Computed values

SiH₂OH(ads) → SiH₂(ads) + OH(ads) on Mo(110) by optB88-vdW//rev-vdW-DF2 (remark: not checked against measurements) => ΔE_rxn (species adsorbed separately) -0.37 eV
atomic H adsorbed on TiN(111), with a full layer of F in the places of the next N, surface coverage 1.08 /nm² by vdW-DF2 (remark: not checked against measurements; an idealized termination; a bond of the surface opens) => E_ad (negative values indicate attraction to the surface) -1.46 eV, E(adsorbate/surface) − E(surface) − ½E(H₂) 0.99 eV
Al(111)/w-Al₀.₆₇Sc₀.₃₃N(0001)/Al(111) capacitor in short circuit, 8 cation planes thick, ordered alloy with zigzag chains of the rarer cation, fcc Al strained to fit the film, abrupt single-domain model, with 1/3 N removed and 1/3 O added for each outermost cation at its top interface, polarized away from the top interface by PBEsol on r2SCAN+rVV10 geometries (remark: the same calculation in HSE06 missed its lab check) => electron Schottky barrier height with polarization pointing away from the interface 0.62 eV, Φ_n (P pointing toward the interface) 0.85 eV, Φ_p (P pointing away from the interface) 2.22 eV, hole injection barrier at the electrode to which the polarization points 1.99 eV
intermetallic Cu₃Al (Pmmn, #59), vacancy on the copper sublattice (VCu), in the setting with a < b by RPBE + transition-state theory with r2SCAN vibrations (remark: the same calculation in r2SCAN missed its lab check on diffusion in compounds) => log₁₀ of the defect's own diffusivity parallel to a (cm²/s, not multiplied by defect concentration) at 300 °C -8.1
gas-phase reaction InMe2(OiPr) + H2O → InMe(OH)(OiPr) + CH4 by transition-state theory on ωB97M(2)//PBE0-D3(BJ) (remark: not checked against measurements; the barrier from the reactants' complex may be much higher) => log10 k_eff (s⁻¹) per molecule at 100 Pa co-reactant pressure and 200 °C -4.8, log10 k_eff (s⁻¹) per molecule at 100 Pa co-reactant pressure and 300 °C -3.6, log10 k_eff (s⁻¹) per molecule at 100 Pa co-reactant pressure and 400 °C -2.7
hydrogen-doped R3m InGaZnO₄ with a dopant concentration of 1.4×10²¹ cm⁻³ (2.78% of the oxygen sites), crystal with Ga and Zn in separate layers, periodic array of neutral dopants, site beside 1 Ga and 3 Zn, at the undoped r2SCAN lattice, site symmetry m, no spin-orbit coupling by LAK on r2SCAN geometries (remark: not checked against measurements) => penetration of the Fermi level into the rigid conduction band of the undoped host filled with as many electrons 1.309 eV, DOS at the Fermi level in the rigid-band approximation (undoped host, same electron density) 2.1e+21 per eV per cm³
CH₂CH(ads) → CH₂(ads) + CH(ads) on IrSi(011) with Si termination, axes b < a < c by harmonic transition-state theory on RPBE//rev-vdW-DF2 => lg(k_fwd/s⁻¹) at 200 °C -3.8, lg(k_fwd/s⁻¹) at 300 °C -0.8, lg(k_fwd/s⁻¹) at 400 °C 1.3, log10 of the site-normalized backward rate constant in s⁻¹ at unit coverages, 300 °C 7.5
gaseous bis(1-dimethylamino-2-methyl-2-propoxo)germanium (Ge(dmamp)2), C atom (bonded to O and 3 C; C-O 1.41 Å, C-C 1.53 to 1.54 Å), isolated molecule by PBEsol ΔSCF on r2SCAN+rVV10 geometries => C 1s photoelectron peak position on a vacuum-referenced binding-energy scale calibrated with one experimental line 291.42 eV, C 1s CLS relative to C coordinated to 4 H in an isolated CH₄ molecule 0.58 eV
O_i in a melt-quenched a-InGaZnO₄ model, dT/dt = -3 K/ps during the quench, peroxide-type site, coordination in charge state 0: O_a (Ga 1.93 Å, Ga 1.94 Å), O_b (In 2.25 Å, Zn 2.38 Å) by HSE06 (remark: a learned potential made the glass; not checked against measurements, and a related check on crystals missed; a single hole may be bound too weakly; one site in one model) => E_CBM - E(0/-) 0.52 eV, E_CBM - E(-/2-) 1.08 eV, E(0/-) - E_VBM 2.03 eV, E(-/2-) - E_VBM 1.47 eV
Si vacancy defect near the (001) Si/HfO₂ interface, 3.1 Å into the Si from interface 1, the upper (001) face of Si against HfO2, at a site bonded to 4 Si, Fermi level at the VBM of Si, against Si by r2SCAN (remark: one site in one model; includes a wider rearrangement of the stack; not checked against measurements) => E_f (q = 0) 3.39 eV
Si₂₈B₆P₄O₇₅ glass (a borophosphosilicate with Si, B and P in the atomic proportions 14:3:2), reaction P-O + H2O → P-OH + H-O of one molecule with one P-O bond, one typical site, bond length 1.56 Å, attacked P bound to 4 O, leaving O bound to 1 P and 1 Si with a bond angle of 147°, in the transition state by r2SCAN+rVV10 (remark: the glass is a bond-switching model; other bonds change too; the highest of 2 saddles; the H passes by way of another atom; a higher saddle may lie on the way) => Bader charge on P at the site of attack 3.73 e, Bader charge q(O) of the leaving atom -1.60 e, net atomic charge of the molecule's O from Bader analysis -1.26 e, partial charge (Bader) on the transferred H 0.65 e
monoclinic HfO₂, hydrogen-calcium pair (Hᵢ–Ca_Hf), charge -1, C1 symmetry, local vibrational mode: the 3rd highest of 3, a bend or wag of H across its bond to O by RPBE at r2SCAN's lattice (remark: may lie within the host's longitudinal optical band) => vibrational frequency in the harmonic approximation 863 1/cm
tetragonal (P42/nmc) ZrO2 with Sr on 3.12% of the cation sites and Ta on 6.25% of the cation sites, stress-free, one quasi-random Zr29Ta2SrO64 cell by PBEsol (remark: not checked against measurements) => one third of the trace of the optical dielectric tensor 5.57
Al-terminated NiAl(100) slab with Ge substituted at one Al site 2.9 Å below the surface by r2SCAN+rVV10 on rescaled rev-vdW-DF2 geometries (remark: the same calculation in rev-vdW-DF2 missed its lab check on pure metals) => segregation energy relative to the equivalent site 5.7 Å below the surface (negative if this site is favored) 0.09 eV
Si vacancy with added 2 H near the interface of HfO2/SiO2 on Si0.75Ge0.25(001) strained to Si, 3.1 Å below interface 1 on the Si₀.₇₅Ge₀.₂₅ side, top SiO₂/Si₀.₇₅Ge₀.₂₅(001) interface by HSE06 (remark: one site in one model; shallow levels aren't counted) => charge state with minimum formation energy at the Si₀.₇₅Ge₀.₂₅ VBM 0.00 e, stable defect charge state at E_F = E_C of Si₀.₇₅Ge₀.₂₅ -1 e
gaseous CrH2⁺, sextet, rearranged, cation of: chromium dihydride by ωB97X-D3(BJ) => zero point energy (ZPE) 0.344 eV
reaction cyclo[CH2CH2CH2CHCHCH]* → chd* + H* on Si-terminated tetragonal MoSi2(112), chd: 1,3-cyclohexadiene by rev-vdW-DF2 (remark: this method missed its lab check; the barrier may be too low, as DFT didn't follow the whole path) => forward barrier E_a,fwd, referenced to the adsorbed reactant 0.91 eV
gas-phase dissociation MoCp(allyl)(CO)2⁻ (rearranged) → Mo(allyl)(CO)2 + Cp⁻ by ωB97M-V//ωB97X-D3(BJ) (remark: not checked against measurements; a ground state's spin is unsure) => reaction energy for dissociation at 0 K 3.33 eV
aluminum nitride AlN (F-43m, #216), glide on (111) with slip vector 1/2[1-10], slip between the closely spaced atomic planes (glide set) by HSE06 on r2SCAN geometries (remark: not checked against measurements) => unstable stacking fault energy γ_usf with relaxation only normal to the slip plane 8824 mJ/m²
gallium nitride GaN, germanium at the nitrogen position (GeN), most favourable atomic arrangement for each defect charge by DD-r2SCAN (remark: not checked against measurements) => relaxation volume in charge state +1 with the Fermi level at the valence band maximum 17.6 Å3, relaxation volume (charge state +1, electron reservoir at the CBM) 23.6 Å3, linear strain dependence of the formation energy under in-plane biaxial tension on (001), defect charge +1, Fermi level pinned at the valence band edge -276 meV/%, strain sensitivity of the charged-state formation energy at the VBM, q = +1, uniaxial tensile stress along [100], signed per unit tensile strain -93 meV/%
hydrolytic cleavage of the silicon–carbon bond of the low-k organosilicate model compound SiF₃-CH₃ by H₃O⁺ in aqueous acid, associative pathway, 2 additional explicit waters, etchant concentration 1 mol/L by ωB97M-V/SMD//B3LYP-D4 (remark: this method missed its lab check; probably too high, as the hydronium must stay beside the bond) => gas-phase electronic energy term in the Gibbs free energy barrier ΔG‡ at 25 °C 180.2 kJ/mol, contribution of implicit solvation to the free energy of activation at 25 °C -38.2 kJ/mol, zero-point energy contribution to the Gibbs free energy of activation at 25 °C -4.7 kJ/mol, thermal enthalpy term in the activation free energy at 25 °C -1.6 kJ/mol, ΔG‡ − ΔH‡ at 25 °C (entropic term, −TΔS‡) 50.7 kJ/mol
amorphous Si₃N₄ with 4.3×10¹⁴ cm⁻² NH₂ and 4.3×10¹⁴ cm⁻² NH, reaction N-H* + MoO2Cl2 → N-MoO2Cl* + HCl at a full inhibitor layer of benzenethiol (bound by PhSH + NH2* → C6H5S* + NH3; 3.4 per nm²), in-plane cell area 1.16 nm² by r2SCAN+rVV10 (remark: not checked against measurements; its edge-sharing tetrahedra may be unusually reactive; one patch of a glass that a learned potential made; the slab has a lower form) => transition-state energy referenced to the reactants at infinite separation 0.79 eV, reaction barrier from the adsorbed state 1.41 eV, energy of the adsorbed products relative to the separated reactants 0.35 eV, reaction energy from the separated reactants to the separated products 0.70 eV
the Si vacancy on Pt-terminated I4/mmm Pt2Si(101), ideal cut, lowest-energy termination by RPBE + transition-state theory with r2SCAN vibrations (remark: the same calculation in r2SCAN missed its lab check on pure metals' adatoms; a lower path may exist; this ideal face wouldn't be stable in equilibrium) => log10 of the in-plane defect diffusivity perpendicular to [010] in cm²/s at 300 °C -18.5, base-10 logarithm of the surface mass-transport coefficient δD in cm³ s⁻¹ across [010] at 100 °C, stoichiometric material -55.9, base-10 logarithm of the surface mass-transport coefficient δD in cm³ s⁻¹ across [010] at 300 °C, stoichiometric material -38.8, base-10 logarithm of the surface mass-transport coefficient δD in cm³ s⁻¹ across [010] at 400 °C, stoichiometric material -34.0
indium phosphide InP, vacancy on the indium sublattice (VIn), charge 0, spin 1/2, about Cs symmetry, nucleus: In with 4 P at 2.55 to 2.56 Å, 4.33 Å from the atom with the most spin by HSE06 (remark: a lower, rearranged state exists; the state is in doubt) => spin density integrated over the atom's Voronoi cell 0.017 electrons, l = 0 projected spin population in the atom's PAW sphere 0.006 electrons, PAW-sphere p spin population of the atom 0.008 electrons, d-orbital spin population in the atom's PAW sphere 0.003 electrons